Calculated properties

Calculations on gallium substituting for indium in intermetallic La3Ir8In (R3m) (1 out of 4) with MS-B86bl yield a density of states within about 0.4 eV of the Fermi energy of 0.881 states/eV per atom. Calculations on a (10-10) slab of CrPdP (chromium palladium phosphide) (P-62m) (5.5 Å slab) with rev-vdW-DF2+SOC (remark: doubtful: it includes the strain energy of another functional's geometry) yield a specific surface energy of 1.6 J m⁻².